Calculated properties

DFT (PBEsol) run on Hf2IrAl3 [P63/mmc], neutral Al-on-Ir antisite, 36-atom cell, from the pure elements finished: defect formation energy = 1.46 eV